- Ti$_{5}$Cr (P$\bar{1}$, triclinic): hybrid DFT (HSE06) (remark: without LO-TO splitting) top zone-centre optical mode 290 cm-1
- AgInSn (R$\bar{3}$m, rhombohedral): DFT (r2SCAN) DOS near E$_{F}$ (about ±0.2 eV) 0.394 states/eV per atom, direction-averaged ω$_{p}$ 7.077 eV, free-carrier plasma energy in the ab plane 6.905 eV, ħω_p,c 7.408 eV, bulk resistivity × MFP, directional mean 11.27 10⁻¹⁶ Ω m², product of resistivity and electron mean free path in the ab plane 11.51 10⁻¹⁶ Ω m²
- TiTaCu (P4/nmm, tetragonal), at 6 GPa: DFT (PBEsol) V/N 14.6 Å3/atom
- InGa2BSb4 (Pm), +1% biaxial strain in the (001) plane: DFT (r2SCAN) E(ε) − E(0) 2.007 meV per atom, average in-plane stress (tensile positive) 1.140 GPa
- TiW3 (P4/mmm): hybrid DFT (HSE06) DOS near E$_{F}$ (about ±0.2 eV) 0.748 states/eV per atom, Fermi-surface average of v$_{F}$ 5.705 10⁵ m/s
- WVRh$_{6}$ (P$\bar{6}$m2, hexagonal): MACE-MPA-0 (machine-learned potential) Hill shear modulus 134.8 GPa, Young's modulus (Voigt–Reuss–Hill average) 350.6 GPa, elastic constant C$_{11}$ 518.4 GPa, elastic constant C$_{12}$ 193.3 GPa, elastic constant C$_{13}$ 186.7 GPa, elastic constant C$_{33}$ 469.9 GPa
- Zr$_{5}$TaSi$_{4}$ (P4/m, tetragonal): HISS V/N 18.0 Å3/atom
- Ni$_{4}$HgSb (C2/m, monoclinic): AM05 calculated E$_{gap}$ 0.00 eV
- yttrium niobate (YNbO$_{4}$) (P2/c, monoclinic): DFT (r2SCAN) (remark: without LO-TO splitting) top zone-centre optical mode 805 cm-1 [experiment: YNbO4 (M fergusonite (monoclinic), C2/c): highest zone-centre phonon = 832 cm⁻¹ (Raman-active modes only, Raman spectroscopy)]
- BaCaIrAgN (Imma), -0.5% biaxial strain in the (001) plane: DFT (r2SCAN) V/N 22.3 Å3/atom
- Sc$_{4}$As$_{3}$S (Cmmm, orthorhombic), -2% biaxial strain in the (001) plane: DFT (r2SCAN) DOS near E$_{F}$ (about ±0.2 eV) 0.226 states/eV per atom, E(ε) − E(0) 10.43 meV per atom, average in-plane stress (tensile positive) -4.339 GPa
- CsRbH$_{4}$N$_{2}$ (Pm, monoclinic), -3% biaxial strain in the (001) plane: PET-MAD-S 1.6+D3(BJ) (machine-learned potential) E(ε) − E(0) 2.099 meV per atom, average in-plane stress (tensile positive) -0.720 GPa
- BaMoAsO$_{6}$ (P312, trigonal): PBEsol+DMFT highest long-lived on-site d-electron moment in the paramagnetic (PM) phase 0.768 Bohr magnetons, largest unscreened (instantaneous) d-shell local moment 1.632 Bohr magnetons
- InAl$_{2}$P$_{3}$ (Immm, orthorhombic): DFT (PBEsol) calculated E$_{gap}$ 0.00 eV
- ε-Ag$_{3}$Sn: DFT (r2SCAN) calculated E$_{gap}$ 0.00 eV [experiment: band gap = 0 eV (a metal, no gap)]
- SrAgGaN (P4/nmm): PET-MAD-S 1.6 (machine-learned potential) lowest zone-center optical phonon frequency (negative if imaginary) 71.08 cm-1